{"compound": "rhombohedral barium titanate", "system": "substitutional Hf impurity at the Ti site", "method": "DFT-r2SCAN", "remark": "this charge state isn't settled", "Hf–O nearest-neighbour bond length for charge +1 [Å]": 2.04, "off-centre displacement of the Hf atom at charge +1 [Å]": 0.11}